r2SCAN gives CuAg2In4 [C2/m] a calculated energy gap of 0.00 eV.